Computed values

Formula & Space group & System & Functional & Remark & Result \\
\hline
ordered Sn₀.₁₂₅Ge₀.₈₇₅ & Imm2 & Al substitutional on Ge (site 7 of 7), 1/28 substitution & DFT-r2SCAN & - & density of states N(E) averaged over approximately EF ± 0.4 eV 0.114 states/eV per atom \\
Zr₂N (zirconium nitride) & P3̄m1 & - & DFT-r2SCAN & - & density of states N(E) averaged over approximately EF ± 0.4 eV 0.722 states/eV per atom; Hill shear modulus 43.17 GPa; Hill Young's modulus EH 118.4 GPa; second-order elastic constant C11 300.8 GPa; second-order elastic constant C12 51.53 GPa; second-order elastic constant C13 92.36 GPa \\
A15 Ti₃Ir & - & - & HSEsol & - & density of states N(E) averaged over approximately EF ± 0.4 eV 0.871 states/eV per atom \\
intermetallic CaScAu₄Al₂ & R3̄m & neutral Ca vacancy defect, 32-atom supercell & DFT-PBEsol & - & density of states N(E) averaged over approximately EF ± 0.4 eV 0.462 states/eV per atom \\
intermetallic WMo₂Ru₅ & Fmm2 & neutral Ru antisite on the Mo site, 32-atom supercell & DFT-HSE06 & - & density of states N(E) averaged over approximately EF ± 0.4 eV 0.585 states/eV per atom \\
intermetallic LaPtAl & Pnma & - & DFT-HSE06 & - & density of states N(E) averaged over approximately EF ± 0.4 eV 0.384 states/eV per atom \\
Sr3Ag2Fe2O5S2 & I4/mmm & - & DFT-r2SCAN & not the ground state & density of states N(E) averaged over approximately EF ± 0.4 eV 0.164 states/eV per atom; DOS spin polarization near EF -62.14 %; maximum spin magnetic moment on a single atom 3.814 Bohr magnetons \\
SnPt₃SSe₇ & P3m1 & - & optB88-vdW & - & density of states N(E) averaged over approximately EF ± 0.4 eV 0.160 states/eV per atom \\
Au₇AgIn₂Sb₂ (gold silver indium antimonide) & C2/m & - & r²SCAN+SOC & - & density of states N(E) averaged over approximately EF ± 0.4 eV 0.379 states/eV per atom \\
intermetallic Au₅Ag₄In₆ & Cm & - & v2-sregTM & - & density of states N(E) averaged over approximately EF ± 0.4 eV 0.359 states/eV per atom \\
intermetallic CaLaRh₂ & P4/mmm & neutral La antisite on the Ca site, 32-atom supercell & r²SCAN+SOC & - & density of states N(E) averaged over approximately EF ± 0.4 eV 0.429 states/eV per atom \\
intermetallic Mg₂Ag₃Cd₃ & P6̄m2 & neutral Cd vacancy defect, 24-atom supercell & r²SCAN+D3(BJ) & doubtful & density of states N(E) averaged over approximately EF ± 0.4 eV 0.279 states/eV per atom \\
Ca3Pt4Zn7 & P-1 & Cd substituting for Zn (next to 3 Pt and 5 Zn), 1 in 14 & DFT-r2SCAN & - & density of states N(E) averaged over approximately EF ± 0.4 eV 0.360 states/eV per atom \\
NbWMo₂Se₈ (niobium tungsten molybdenum selenide) & Imm2 & neutral W antisite on the Se site (site 2 of 4), 24-atom supercell & optB88-vdW & - & density of states N(E) averaged over approximately EF ± 0.4 eV 0.432 states/eV per atom \\
V4Cr3Ir & P4/mmm & Zr substituting for V, 1 in 16 & DFT (LDA) & - & density of states N(E) averaged over approximately EF ± 0.4 eV 0.666 states/eV per atom \\
Hf₂TaMoSi₂ (hafnium tantalum molybdenum silicide) & Pmn2₁ & neutral Si vacancy defect (next to 5 Hf, 1 Mo and 3 Ta), 24-atom supercell & DFT-r2SCAN & - & density of states N(E) averaged over approximately EF ± 0.4 eV 0.435 states/eV per atom \\